compound; case; method; remark; transition-state energy (relative to the separated reactants) [eV]
amorphous SiO2 surface with an OH density of 4.1 nm⁻²; "reaction SiMe3(NHSiMe3) → hmds* + H* (by N-H scission, opening one of the surface's Si-O bonds; SiMe3(NHSiMe3) = hexamethyldisilazane), 1.45 nm² cell"; r²SCAN+rVV10; "this method missed its lab check on barriers; one patch of a glass that a learned potential made; the slab has a lower form"; 0.12